DFT results

CuNi$_2$O$_3$ [Cmcm, orthorhombic] | r2SCAN+U | calculated least direct gap 1.42 eV
B$_4$Se$_3$S$_3$I$_2$ [P6$_3$/m, hexagonal], spin polarization neglected | r2SCAN+rVV10 | calculated least direct gap 1.79 eV
Li$_2$CeAs$_2$ [P-3m1, trigonal] | HSE06 | calculated least direct gap 1.61 eV
Mg$_5$As$_2$Te$_2$ [P-3m1, trigonal] | HSE06 | calculated least direct gap 2.19 eV
La$_2$FeAlO$_6$ [P2$_1$/c, monoclinic] | r2SCAN+U | calculated least direct gap 2.71 eV
NaAgBr$_2$ [P4/mmm, tetragonal] | HSE06 | calculated least direct gap 3.88 eV
MnCoB$_4$ [Pmn2$_1$, orthorhombic] | HSE06 | calculated least direct gap 1.68 eV
O3-type NaCrO$_2$ | r2SCAN | calculated least direct gap 2.94 eV
NaMnWBr6 [P312] | r2SCAN+U | calculated least direct gap 2.91 eV
Ba2MgH6 [P-3m1] | r2SCAN | calculated least direct gap 3.56 eV
YF$_3$ [Pm-3m, cubic] | PBE | calculated least direct gap 7.61 eV
K2NaTiF6 [Fm-3m] | r2SCAN | calculated least direct gap 0.92 eV